Q: What does r²SCAN on an unrelaxed geometry taken from a crystal give for gaseous V(C16H22Si2) (C16H22Si2 has SMILES C[Si](C)(c1ccccc1)[Si](C)(C)c1ccccc1) (from the crystal with space group Pnma, 4 formula units per primitive cell)?
A: The S = 3/2 − S = 1/2 energy difference is 186 kJ mol⁻¹.